DFT results

PET-MAD-S 1.6 (machine-learned potential) run on NaGeNO [Pca2_1], +1.5% shear strain between [001] and [010] finished: strain-induced change in total energy = 0.395 meV per atom, τ_shear = 0.649 GPa
PBE run on Tl3Mg [P6_3/mmc], -3% uniaxial strain along [11-20] finished: strain-induced change in total energy = 2.064 meV per atom, longitudinal stress in uniaxial tension (+) or compression (−) = -0.266 GPa
PET-OMAD-S (machine-learned potential) run on IGZO (InGaZnO4) [R3m], +1% biaxial strain in the (0001) plane finished: strain-induced change in total energy = 1.806 meV per atom, mean in-plane stress σ_∥ (positive = tensile) = 2.482 GPa
MACE-MPA-0 (machine-learned potential) run on AuAg2Cu2In7 [P2], -3% biaxial strain in the (001) plane, other dimensions held finished: strain-induced change in total energy = 16.96 meV per atom, mean in-plane stress σ_∥ (positive = tensile) = -4.745 GPa